First-principles data

hybrid DFT (HSE06) predicts that the B–Ti complex (B_Mg–Ti_Mg) in MgO (charge +2, spin 1/2, about C1 symmetry, nucleus: Ti with 6 O at 1.97 to 2.15 Å, part of the defect and with the most spin) (remark: transition-metal guests' couplings missed their lab check; the orbital term is left out, and may be large) has an axial component of the ⁴⁷Ti hyperfine tensor, (A∥ − a_iso)/2 of 17.6 MHz. hybrid DFT (HSE06) predicts that the Be–Ti complex (Be_Si–Ti_Si) in 4H-SiC (4H polytype, charge 0, spin 1, on the hexagonal site of Si and the quasi-cubic site of Si, about Cs symmetry, nucleus: Ti with 4 C at 1.99 to 2.06 Å, part of the defect, 4.33 Å from the atom with the most spin) (remark: transition-metal guests' couplings missed their lab check; the orbital term is left out, and may be large) has an axial component of the ⁴⁷Ti hyperfine tensor, (A∥ − a_iso)/2 of -1.95 MHz. r2SCAN on HSE06 geometries predicts that Ti at an interstitial site in Ge (at the measured lattice, charge +1, spin 3/2, about Td symmetry, nucleus: Ti with 10 Ge at 2.57 to 2.88 Å, part of the defect and with the most spin) (remark: transition-metal guests' couplings missed their lab check; the orbital term is left out, and may be large; in a test radical the isotropic part was over 25% off the all-electron value) has an axial component of the ⁴⁷Ti hyperfine tensor, (A∥ − a_iso)/2 of 0.00 MHz. DD-PBE0 on HSE06 geometries predicts that Ti incorporated on the B sublattice in BN in No. 216 (charge -1, spin 1, about Td symmetry, nucleus: Ti with 4 N at 1.89 Å, part of the defect and with the most spin) (remark: transition-metal guests' couplings missed their lab check; the orbital term is left out, and may be large) has an axial component of the ⁴⁷Ti hyperfine tensor, (A∥ − a_iso)/2 of 0.00 MHz. hybrid DFT (HSE06) predicts that Ti incorporated on the Hf sublattice in hafnon (HfSiO4) (charge -1, spin 1/2, about D2d symmetry, nucleus: Ti with 8 O at 2.12 to 2.27 Å, part of the defect and with the most spin) (remark: transition-metal guests' couplings missed their lab check; the orbital term is left out, and may be large) has an axial component of the ⁴⁷Ti hyperfine tensor, (A∥ − a_iso)/2 of 18.9 MHz. DD-PBE0 on HSE06 geometries predicts that the Mg–vacancy complex (Mg_Ti–V_O) in rutile TiO2 (charge -1, spin 1/2, about C1 symmetry, nucleus: Ti with 6 O at 1.88 to 2.02 Å, 2.93 Å from the atom with the most spin) (remark: hardly checked against measurements for such a metal; the orbital term is left out, and may be large) has an axial component of the ⁴⁷Ti hyperfine tensor, (A∥ − a_iso)/2 of -1.21 MHz. DD-PBE0 on HSE06 geometries predicts that the N–Ti complex (N_O–Ti_Zr) in monoclinic ZrO2 (charge 0, spin 1/2, on the O site with 3 Zr at a mean 2.09 Å, about C1 symmetry, nucleus: Ti with 6 O at 1.86 to 2.35 Å and 1 N at 1.96 Å, part of the defect, 1.96 Å from the atom with the most spin) (remark: transition-metal guests' couplings missed their lab check; this charge is never the stable one; the orbital term is left out, and may be large) has an axial component of the ⁴⁷Ti hyperfine tensor, (A∥ − a_iso)/2 of -0.38 MHz.